[r2SCAN] S substituting for Ni at the Σ5 (210)[001] symmetric tilt grain boundary in fluorite NiSi2, substitutional at the most compressed Ni site, one solute per 1.30 nm² (remark: not checked against measurements; the solute relaxes over 1 Å off that site): segregation energy relative to a substitutional site in bulk NiSi2 (negative = favorable segregation) = -0.64 eV